formula	space group	system	method	remark	result
Ga3Rh2RuSc3	P-62m	-	DFT-LDA	-	DOS within ~0.2 eV of E_F 0.772 states/eV per atom
NaSr2InI2Br4	P1	-	MACE-MPA-0 (machine-learned potential)	-	aggregate shear-wave velocity V_S 1.193 km s⁻¹; elastic-constant Debye temperature T_D 116.0 K
LuPd2Sn	Fm-3m	+2.25% shear strain between [001] and [110]	optPBE-vdW	without LO-TO splitting	top zone-centre optical mode 136 cm^-1
Ni3PbSn2	R32	-	r2SCAN+rVV10	-	ΔH_f -0.14 eV per atom
InAlAsSb	R3m	-	DFT (r2SCAN)	-	lattice parameter a 4.333 Å; c-axis lattice parameter 42.67 Å; mass per unit volume 4.861 g/cm3; average distance from each atom to its closest neighbor 2.633 Å
V2Ru3In	P4/mmm	-	PET-MAD-S 1.6 (machine-learned potential)	-	bulk modulus 181 GPa
Al3As4Ga2InSb2	Cm	under uniaxial strain of -1.5% in the [100] direction	DFT (r2SCAN)	-	distance from Sb to its farthest first-shell neighbor 2.762 Å; mean transverse normal strain 0.391 %
H4I2MgO2	C2/m	-	r2SCAN+D3(BJ)	-	average electron effective mass 0.33 m_0